According to MACE-MPA-0 (machine-learned potential), Mo1 Nb2 (I4/mmm, no. 139) has an elastic stiffness c44 of 17.47 GPa, a VRH Poisson's ratio of 0.412, a speed of sound (longitudinal, polycrystalline) of 5.367 km s⁻¹, a S-wave velocity of the polycrystalline material of 2.078 km s⁻¹ and an elastic Debye temperature θD of 271.6 K. At the r²SCAN level, Ge1 O6 Si2 (C2, no. 5) shows a theoretical density of 3.204 g/cm^3, an average nearest-neighbor distance of 1.631 angstrom, an a-axis lattice constant of 8.650 angstrom, a b of 4.903 angstrom, a c lattice constant of 5.495 angstrom and a conventional-cell β of 90.57 deg. According to r²SCAN, the (11-20) surface of MgCd2Hg2Te5 (R3m) (4.6 Å film) has an EA of 3.41 eV. According to GGA-PBEsol, the neutral point defect Vac_Al (next to 1 As and 3 P) in Al3 As1 In1 P3 (C2, no. 5) (48-atom cell, μi = μi(pure element)) has a formation energy of 3.20 eV. According to DFT-LDA, the (110) face of Cu2 Hf1 S3 (C2/m, no. 12) (t_film = 7.2 Å) (remark: doubtful: it includes the strain energy of another functional's geometry) has a γ_surf of 0.83 J m⁻². At the GGA-PBEsol level, the point defect Zr_Cd in chalcopyrite cadmium silicon arsenide (I-42d, no. 122) (1 out of 8) shows a substitutional energy of 0.76 eV. According to HSE, the neutral point defect Vac_S (next to 4 In) in In4 Mg1 S8 Sn1 (R3m, no. 160) (28-atom cell, μi = μi(pure element)) (remark: doubtful: it includes the strain energy of another functional's geometry) has a formation energy of 2.06 eV. According to r²SCAN, the (110) surface of Mn2FeSn (F-43m) (6.3 Å film) has a net magnetic moment μ of 2.62 μB/atom. According to HSE, the point defect S_Br (2-fold site) in cesium tribromide (R-3m, no. 166) (1 out of 24) (remark: doubtful) has a calculated largest spacing between adjacent energy levels near the Fermi level of 1.488 eV and a calculated HOMO-LUMO gap of 1.488 eV. At the HSE level, Br substituting for S in Cu2HgSiS2Te2 (C2) (1 in 8) shows a calculated largest spacing between adjacent energy levels near the Fermi level of 0.904 eV and a calculated HOMO-LUMO gap of 0.000 eV. According to GGA-PBEsol, C1 O1 Sc1 Y1 (C2/m, no. 12) (remark: doubtful: the gap is so narrow that the bands may be inverted) has a hole eff. mass (directional harmonic avg.) of 0.351 m0. At the GGA-PBEsol level, the (100) surface of TiAgIn (C2/m) (14.3 Å film) shows an electron work function of 4.16 eV.